Computed values

We ran r²SCAN on Si on Y's site next to interstitial O in cubic Y2O3 [Ia-3] (charge -1, on the Y site with 6 O at 2.25 to 2.33 Å) (remark: such values missed their lab check, which had only other elements) and found that its initial-state Y 3d core-level binding energy shift relative to the pristine crystal for an atom 3.0 Å from the defect center is -0.03 eV, its Y 3d binding energy shift from the defect-free crystal in the initial-state approximation, for one atom 3.1 Å from the defect centre (lower value of 2 site types at this distance) is -0.03 eV, its initial-state chemical shift of the yttrium 3d binding energy, referenced to the perfect lattice, for the atom with the higher value of 2 distinct kinds lying 3.1 Å from the centre of the defect is 0.13 eV, its initial-state Y 3d core-level binding energy shift relative to the pristine crystal for an atom 3.7 Å from the defect center is -0.17 eV, its initial-state Y 3d core-level binding energy shift relative to the pristine crystal for an atom 3.8 Å from the defect center is -0.05 eV and its initial-state Y 3d core-level binding energy shift relative to the pristine crystal for an atom 4.5 Å from the defect center is -0.62 eV.